Calculations on P6/mmm HfB2(0001) deposited on P4/mmm MnPt(101) with r2SCAN+rVV10 yield an ideal work of separation (W_sep) of 4.41 J/m^2, a shortest interatomic distance across the interface of 2.61 Å and a contact potential difference of -0.222 eV.
With r2SCAN+rVV10, we obtain for P6_3/m LaBr3(10-10) deposited on Fm-3m CaF2(111) an ideal work of separation (W_sep) of 0.133 J/m^2, a shortest interatomic distance across the interface of 2.88 Å and an interfacial dipole energy of -0.0789 eV.
Calculations on Im-3m Li(110) on Pm-3m TbMg(110) with r2SCAN+rVV10 yield an ideal work of separation (W_sep) of 1.37 J/m^2, a shortest interatomic distance across the interface of 2.79 Å and a contact potential difference of -0.427 eV.
With r2SCAN+rVV10, we obtain for a film of Ir(111) on Sr-terminated orthorhombic perovskite-type SrHfO3(010) (remark: this method failed a lab check: a work of adhesion's change between two substrates) a separation work of 1.04 J/m^2, a W_ad (capped at 2γ_metal) of 1.04 J/m^2 and a contact angle (CA) of 130 deg.
With r2SCAN+rVV10, we obtain for Pnma NiGe(001) deposited on P2/c GdTaO4(001), fit 2 (remark: this method failed a lab check: work of separation) an ideal work of separation (W_sep) of 0.839 J/m^2.
With r2SCAN+rVV10, we obtain for P6_3/mmc NbSe2(0001) deposited on I4/mmm Ba4Sb2O(101) (remark: this method failed a lab check: work of separation) an ideal work of separation (W_sep) of 0.927 J/m^2.
Calculations on Fm-3m Al(100) deposited on Pnma Nb2C(100), fit 3 with r2SCAN+rVV10 yield an ideal work of separation (W_sep) of 3.79 J/m^2, a shortest interatomic distance across the interface of 2.07 Å and a contact potential difference of 0.985 eV.
Calculations on Pnma MoO3(100) on Pm-3m TlCl(100) with r2SCAN+rVV10 yield an ideal work of separation (W_sep) of 0.266 J/m^2, a shortest interatomic distance across the interface of 3.25 Å and an interfacial dipole energy of 1.69 eV.